DFT results

+0.39% strained GaP with Cd doping of 5 × 10¹⁶ cm⁻³ by effective-mass theory with HSE06 parameters and dopant level, in ionisation statistics → impurity freeze-out temperature 180 K